DFT results

crystal & space group & functional & result \\
\hline
AlCuPt2 & P4/mmm, tetragonal & LDA & formation energy -0.7 eV per atom \\
PdS2Ta & R-3m, rhombohedral & PBEsol & phonon-limited resistivity at 300 K 39 μΩ cm \\